Simulation summary

According to r²SCAN+rVV10, sodium hexahydroxyplatinate(IV) (space group P-3) has a net moment of 0.00 μB/atom. According to DFT-PBE, Sn3InFe2 (space group Fmm2) has a net moment of 0.00 μB/atom. At the DFT-PBE level, lithium hydrogen selenide (space group P6_1) shows a net moment of 0.00 μB/atom. At the r²SCAN+rVV10 level, strontium bromide iodide (space group Pbcm) shows a net moment of 0.00 μB/atom. At the DFT-r2SCAN level, Li5Nd2Zn3Sb6 (space group R3m) (remark: 4f moments left out) shows a net moment of 0.00 μB/atom. At the DFT-r2SCAN level, HfFeCu2S4 (space group P-4m2) (remark: the magnetic order is undecided) shows a net moment of 0.04 μB/atom. At the DFT-r2SCAN level, Mo2Si2N5 (space group P63/mmc) shows a net moment of 0.00 μB/atom. According to DFT-r2SCAN, Ga2SrAs2 (space group P2/m) has a net moment of 0.00 μB/atom. According to r²SCAN+rVV10, GaCu2S2Br (space group I-4m2) has a net moment of 0.00 μB/atom. According to DFT-r2SCAN, NaPt2AlO6 (space group P63/mcm) has a net moment of 0.00 μB/atom. At the DFT-r2SCAN level, Tm2SeS2 (space group C2) (remark: 4f moments left out) shows a net moment of 0.00 μB/atom. At the DFT-r2SCAN level, rhodarsenide (Rh2As) shows a net moment of 0.00 μB/atom. According to DFT-r2SCAN, Re2Gd2Ge2C (space group C2/m) has a net moment of 0.00 μB/atom. According to r²SCAN+rVV10, P4S4N2H6 (space group P1) has a net moment of 0.00 μB/atom. According to DFT-r2SCAN, Nb2O3 (space group R-3) has a net moment of 0.00 μB/atom. According to r²SCAN+rVV10, AgRa2Sb (space group Fm-3m) has a net moment of 0.00 μB/atom.